First-principles data

Compound; Symmetry; Case; Theory; Remark; Result; lab value
NbVMo2S8; P-6m2; -; rVV10; -; "density of states within about 0.4 eV of the Fermi energy 0.319 states/eV per atom; electron spin polarization in an energy window around EF -17.49 %; largest on-site spin moment 0.822 Bohr magnetons"; -
hexagonal Co6ZrGe6; P6/mmm, #191; +2% biaxial strain in the (0001) plane; DFT (LDA); -; density of states within about 0.4 eV of the Fermi energy 0.817 states/eV per atom; -
monoclinic Ir3WO8; C2/m, #12; -1.5% biaxial strain in the (100) plane; DFT (PBE); -; density of states within about 0.4 eV of the Fermi energy 0.411 states/eV per atom; -
hexagonal Sn2InAg9; P-6m2, #187; -; revPBE; -; density of states within about 0.4 eV of the Fermi energy 0.318 states/eV per atom; -
EuSrO2; P2/m; +3.6% uniaxial strain along [001], other dimensions held; DFT (PBE); -; "density of states within about 0.4 eV of the Fermi energy 0.540 states/eV per atom; electron spin polarization in an energy window around EF 81.99 %; largest on-site spin moment 6.612 Bohr magnetons; E_strain 10.73 meV atom⁻¹; longitudinal stress in uniaxial tension (+) or compression (−) 5.626 GPa"; -
Ba2Si3Ge; C2; -; DFT (PBE); -; density of states within about 0.4 eV of the Fermi energy 0.339 states/eV per atom; -
CsCl-type HgMn; -; -; PBEsol+SOC; -; "density of states within about 0.4 eV of the Fermi energy 0.604 states/eV per atom; largest on-site spin moment 3.839 Bohr magnetons"; ordered moment = 3.9 μB (for Mn, neutron diffraction)
WTiO4; Pmn21; at 8 GPa; DFT (LDA); -; density of states within about 0.4 eV of the Fermi energy 0.406 states/eV per atom; -
tetragonal Ga3Ni12Hf; P4/mmm, #123; +2% biaxial strain in the (001) plane; DFT (LDA); doubtful; density of states within about 0.4 eV of the Fermi energy 0.763 states/eV per atom; -
hexagonal TaW3S4Se4; P-6m2, #187; on the lattice of W3VS4Se4; DFT (PBE); doubtful; density of states within about 0.4 eV of the Fermi energy 0.212 states/eV per atom; -
cubic NiTi2; Fd-3m, #227; -; DFT (PBE); -; density of states within about 0.4 eV of the Fermi energy 1.478 states/eV per atom; -
tetragonal Cu2MgSr2Bi2O8; I4/mmm, #139; at 3 GPa; PBE+D3; doubtful; density of states within about 0.4 eV of the Fermi energy 0.160 states/eV per atom; -